| Crystal | System | Functional | Remark | Minimum adsorbate–substrate bond length d(Cl–Cu) [Å] | Longest Cl–Cu bond length to the surface [Å] | Height relative to the topmost heavy atom of the surface before adsorption [Å] |
|---|---|---|---|---|---|---|
| clean Cu$_{2}$O(111) | Cl atom (bonded to 2 Cu of the surface; one of 2 alike) of reacted Si2Cl6 (split into Cl4Si2 (on Cu and O) and 2 × Cl (on Cu)), surface coverage 0.81 nm⁻² | r2SCAN+rVV10 | another termination may be more stable; the surface is metastable, as it has a lower form; other products may be lower | 2.09 | 2.55 | 1.1 |